DFT results

## Li2CsCl3 in Immm, on the lattice of Li2TlCl3
HSE06 hybrid DFT results
theoretical smallest direct gap: 6.912 eV

## Hg₃S₂Te in I4̄m2, no. 119
r2SCAN meta-GGA results
remark: without LO-TO splitting
highest zone-center phonon frequency: 245 cm-1

## MgSc₂Pd₃ in P4/mmm, no. 123, at a pressure of 10 GPa
MACE-MPA-0 (machine-learned potential) results
volume: 16 Å³/atom

## Ti₆SiAs in Pm3̄, no. 200
r²SCAN-L results
formation energy: -0.4 eV/atom

## HfCoNiSi₃ in R3m, no. 160, at a pressure of 6 GPa
r2SCAN meta-GGA results
change in volume: -3.246 %

## Y3CuSi2Al3 in P-62m
DFT (PBEsol) results
elastic constant C33: 174.2 GPa
elastic constant C44: 91.38 GPa
Poisson's ratio (Hill average): 0.224
longitudinal speed of sound in a polycrystal: 6.243 km/s
transverse speed of sound in a polycrystal: 3.724 km/s
elastic Debye temperature: 462.3 K

## K2CdThTeS3 in Pm
r²SCAN+D4 results
formation energy: -1.6 eV/atom

## Li₂CuSn in F4̄3m, no. 216
DFT-LDA results
density of states within about 0.2 eV of the Fermi level: 0.255 states/eV per atom
mean Fermi velocity: 10.04 10⁵ m/s

## BiSbSSe2 in P3m1, on the lattice of InSbSSe2
evGW@r²SCAN results
theoretical smallest direct gap: 0.328 eV

## BeZn₄Se₃Te₂ in Imm2, no. 44
PET-OMat-S (machine-learned potential) results
volume: 25 Å³/atom

## ordered ZrSe₀.₂₅S₀.₇₅ in I4mm, no. 107
vdW-DF3-opt1 results
remark: doubtful
energy of mixing from ZrS and ZrSe in the P4/nmm structure: 16.96 meV/atom

## Ba2AgAu in P3m1
HSE06 hybrid DFT results
theoretical band gap: 0.0 eV